Task: estimate the transition-state theory on rev-vdW-DF2//r2SCAN+rVV10 result for the etch step *RuCl + *Cl → RuCl2(g) (the Ru is an adatom, and takes Cl from the terrace) on Ru(0001) bearing 1.0 terrace Cl per nm² (simulation cell with a 1.01 nm² cross-section parallel to the surface) (remark: not checked against measurements; a higher saddle may lie on the way; the products lie above the transition state).
Answer: log10 of the rate coefficient for barrier crossing in s⁻¹ at 25 °C 2.6, log10 of the rate coefficient for barrier crossing in s⁻¹ at 250 °C 6.9 and log10 of the rate coefficient for barrier crossing in s⁻¹ at 600 °C 9.2

Q: What does r2SCAN with semicore states give for a Zn atom (bonded to 4 O at 1.89 to 2.09 Å) in amorphous gallium zinc oxide with an atomic Ga:Zn ratio of 1:2 (melt-quench model no. 2, without defects) (remark: such values missed their lab check; a learned potential made the glass)?
A: The ⁶⁷Zn quadrupole coupling C_Q (eQV_zz/h) is -26.1 MHz.

Q: What does PW6B95-D3(BJ)//ωB97X-D3(BJ) give for the gas-phase ligand exchange Cu(iPr-amd) + Al(CH3)3 → Cu(CH3) + Al(iPr-amd)(CH3)2 (iPr-amd: N,N'-diisopropylacetamidinate) (remark: not checked against measurements)?
A: The ΔH_rxn at 298 K is -128.5 kJ/mol.

Task: estimate the transition-state theory on optB88-vdW//r2SCAN+rVV10 result for H2O adsorbed on a full inhibitor layer of acetylacetone (enol) (bound by Hacac + OH* → C5H7O2* + H2O; 2.8 per nm²) on OH-covered wurtzite CoO(0001) (5.7 bridging OH/nm²) as a model for the native oxide on Co (1.40 nm² supercell, gas pressure 10 Pa) (remark: r2SCAN+rVV10 missed its lab check on layers' densities and losses; includes a rearrangement of the surface; this method nearly closes the oxide's gap).
Answer: log₁₀ of the equilibrium fractional surface coverage of the undissociated molecule at 250 °C, reactions excluded -2.5

Task: estimate the optB88-vdW//r2SCAN+rVV10 result for the reaction OH* + EtOH → OEt* + H2O (EtOH = ethanol) on amorphous HfO2 with 6.7 OH per nm² (1.19 nm² cell) (remark: not checked against measurements; one patch of a glass that a learned potential made).
Answer: ΔE_rxn (separated reactants → adsorbed products) -1.01 eV, reaction energy from the separated reactants to the separated products -0.09 eV and desorption energy of the gaseous by-product 0.91 eV

Task: estimate the binary-encounter-Bethe (BEB) theory on Hartree-Fock orbitals with an ωB97M-V threshold result for gaseous Hf(MeCp)(NMe2) (name: (dimethylamido)(methylcyclopentadienyl)hafnium) (remark: not checked against measurements; Hartree-Fock's electronic state may differ from DFT's; a ground state's spin is unsure; spin-contaminated).
Answer: total electron impact ionisation cross-section at 50 eV 26.1 Å², total electron impact ionisation cross-section at 70 eV 27.1 Å², total electron impact ionisation cross-section at 100 eV 26.1 Å², total electron impact ionisation cross-section at 200 eV 20.4 Å², total electron impact ionisation cross-section at 500 eV 11.8 Å² and total electron impact ionisation cross-section at 1000 eV 7.14 Å²

Q: What does LDA give for ZrO2:Al,Ga (antipolar Pbca, Al = 6.25% of cations, Ga = 6.25% of cations, compensating V_O = 3.12% of O sites) (stress-free, Zr28Al2Ga2O62 SQS supercell, one configuration) (remark: not checked against measurements; the polar phase is strongly distorted)?
A: The energy relative to the polar o-phase (Pca2_1) is 17.9 meV per formula unit.

Task: estimate the r²SCAN result for Li_i at the ⟨c⟩ screw threading dislocation core in gallium nitride (GaN) (No. 186) (screw dislocation, b = [0001], line parallel to b, lowest-energy core configuration found, 1 defect per 10.4 Å of dislocation length).
Answer: shortest interatomic distance to Li at the core in charge state +1 1.84 Å, q_Löwdin(Li) at the dislocation core, defect charge q = +1 0.81 e, separation between the most favourable binding site and the centre of the dislocation core in charge state +1 0.8 Å and Voronoi excess volume, before segregation, of its most favourable core site at charge +1 1.9 %

Task: estimate the transition-state theory on r2SCAN+rVV10 result for the reaction [CHO2]* + MoCl5 → Cl* + [CHO2]MoCl4 at a full inhibitor layer of HCOOH (bound by HCOOH + OH* → CHO2* + H2O; 4.1 per nm²) on amorphous SiO2 surface bearing 4.1 OH groups per nm² (1.45 nm² supercell, gas pressure 10 Pa) (remark: not checked against measurements; an unconfirmed saddle; one patch of a glass that a learned potential made; the slab has a lower form; with estimated vibrations).
Answer: log10 of the net rate per site in s⁻¹ at 250 °C, ignoring competing reactions -3.6, log10 of the net rate per site in s⁻¹ at 400 °C, ignoring competing reactions -3.0 and log10 of the net rate per site in s⁻¹ at 550 °C, ignoring competing reactions -2.5

Q: What does r2SCAN with HSE06 band edges give for Ga on Al's site in zinc-blende AlAs (F-43m)?
A: The only thermodynamically stable charge state is 0.00 e.

Task: estimate the GGA-PBEsol result for a vacant Si site in nickel silicide (NiSi2) (No. 225) (remark: the same calculation in r2SCAN missed its lab check on diffusion in compounds).
Answer: migration barrier 1.27 eV

Q: What does RPBE//r2SCAN+rVV10 give for the removal of one surface atom as SiH2(g) on initially clean Si(111)-(2×2) adatom–rest-atom surface after adsorption of 5.2 H atoms per nm² (simulation cell with a 1.53 nm² cross-section parallel to the surface) (remark: not checked against measurements; a rebuilt layer, which a real surface needn't reach; an upper bound)?
A: The removal energy at the easiest site found, with any ligands taken from the surface is 4.57 eV.

Q: What does optB88-vdW//rev-vdW-DF2 give for the surface reaction SiBrCH3_ads → CH3_ads + SiBr_ads on tetragonal WSi2(112), Si termination (remark: not checked against measurements)?
A: The reaction energy with each species adsorbed separately is -0.13 eV.

Task: estimate the HSE06 ΔSCF on r2SCAN+rVV10 geometries result for a surface Si atom (bonded to 3 N, and to Cl of the adsorbate; 0.3 Å below the adsorbate-free surface's top heavy atom) beside reacted SiH2Cl2 (split into ClH2Si (on N and Si) and Cl (on Si)) on bare β-Si3N4(0001) (coverage 0.67 per nm²) (remark: its lab check passed, but had no case like this; the surface is metastable, as it has a lower form; other products may be lower).
Answer: Si 2p3/2 XPS binding energy referred to the vacuum level of the surface before adsorption and calibrated to a single measured peak 107.39 eV and Si 2p3/2 CLS relative to the substrate component 0.58 eV

Q: What does PBE0-D3(BJ)//ωB97X-D3(BJ) give for dissociative electron ionisation of an isolated SiClBrI2 molecule giving neutral SiClI2, Br⁺ and 2 outgoing electrons (remark: not checked against measurements)?
A: The thermochemical threshold at 0 K is 15.36 eV.

Q: What does r2SCAN ΔSCF give for a Ga atom (neighbours O at 1.81, 1.82 and 1.92 Å; H at 1.66 Å; nearest metal Zn at 3.05 Å; 1.66 Å from the defect) at an O vacancy holding two H (charge 0; as two H on metals; the missing O was bonded to 2 In and 1 Ga; nearest metals Ga at 1.9 Å, In at 2.0 Å, In at 2.5 Å, Zn at 3.1 Å and Ga at 3.4 Å) in InGaZnO4 quenched into the amorphous state at 3 K ps⁻¹ (remark: not checked against measurements; a learned potential made the glass)?
A: The Ga 2p core-level binding energy shift relative to the Ga average in the defect-free film is 0.22 eV.

Q: What does r2SCAN+rVV10 give for the reaction Al(acac)* + F* + Sn(acac)2(g) → Al(acac)2* + SnF(acac)(g) at a top Al atom (originally bonded to 4 F and 2 O) on amorphous AlOF (reconstructed surface, 1.39 nm² cell) (remark: not checked against measurements; a state may be metastable; one site of one small amorphous model)?
A: The reaction energy for uptake of the ligand is 0.27 eV.

Q: What does r2SCAN+rVV10 give for the reaction Mo(CO)6 → Mo(CO)5* + CO* at a full inhibitor layer of C6H6 (bound by C6H6 → C6H5* + ½ H2; 2.6 per nm²), less one molecule per cell, on clean Mo(110) surface (cell footprint 1.54 nm²) (remark: not checked against measurements)?
A: The ΔE_rxn (separated reactants → adsorbed products) is -4.75 eV.

Task: estimate the ωB97X-D3(BJ) result for the gas-phase reaction HfCl4 + Si(OCH3)(OSiH3)3 → Hf(CH3O)Cl3 + SiCl(OSiH3)3 (second reactant: a molecular model of a methoxy group; surface modeled: silica).
Answer: first reactant's reacting Hf–Cl bond length 2.31 Å, Mayer bond order of the first reactant's reacting hafnium–chlorine bond 1.17, Hf Hirshfeld charge (first reactant) 0.66 e, Si–O interatomic distance for the bond undergoing reaction in the second reactant 1.62 Å, BO_Mayer(Si–O) of the reacting bond in reactant 2 1.24 and Hirshfeld charge q(Si) at the reaction centre of the second reactant 0.6 e

Q: What does HSE give for molecular O2 at an interstitial site in a-Ga-Zn-O (Ga:Zn atomic ratio 1:1) (void-adjacent site whose q = 0 configuration is triplet O2 bound end-on to Zn, O–Zn = 2.39 Å, distal O not metal-bound) (remark: a learned potential made the glass; not checked against measurements, and a related check on crystals missed; one site in one model)?
A: The effective two-electron correlation energy (U_eff) is -0.24 eV.

Task: estimate the HSE result for Cd on Zr's site in monoclinic ZrO2 (P21/c) (with the pure elements as reservoirs) (remark: a hybrid suits this metal reservoir poorly; not checked against measurements).
Answer: defect formation energy E^f for a mid-gap Fermi level 8.48 eV, energetically most favorable charge state, Fermi level halfway between VBM and CBM -2 e, formation energy at the VBM for charge state 0 11.16 eV and formation energy at the VBM for charge state -2 13.74 eV

Task: estimate the B3LYP-D4/C-PCM result for the fifth transition state in the aqueous oxidation of the Si-Sn bond of SiF3-SnH3 (a cluster model of SiGeSn) by HO2⁻ (3 further explicit waters, etchant at 1 mol/L, multistep oxidation; at this point: H transfer).
Answer: length of the Si–Sn bond to the leaving group 4.530 Å and magnitude of the imaginary vibrational frequency 360 cm^-1

Task: estimate the r2SCAN+rVV10 result for an F atom (bonded to Ti of the surface; one of 3 alike) of reacted hexafluorobutadiene (split into C4F3 (on Si and Ti) and 3 × F (on Ti)) on TiSi2(001) (Strukturbericht C54, clean surface) (0.64 nm⁻² coverage) (remark: the thin slab distorts; the surface is metastable, as it has a lower form; other products may be lower).
Answer: F–Ti(surf) bond length 1.81 Å and Δz above the uppermost heavy atom of the adsorbate-free surface 1.9 Å

Task: estimate the r²SCAN result for an H atom (neighbours Zn at 1.85 Å (which has 3 O), In at 1.87 Å (5 O); nearest O at 2.60 and 2.68 Å; H at 2.28 Å) at an O vacancy holding two H (charge 0; as two H on metals; the missing O was bonded to 4 In and 1 Zn; nearest metals Zn at 1.7 Å, In at 2.4 Å, In at 2.6 Å, In at 2.7 Å and In at 2.7 Å) in amorphous indium zinc oxide with an atomic In:Zn ratio of 5:1 (remark: such values missed their lab check, which had only other elements; a learned potential made the glass).
Answer: ²H quadrupole coupling C_Q (eQV_zz/h) 0.037 MHz and EFG tensor asymmetry 0.62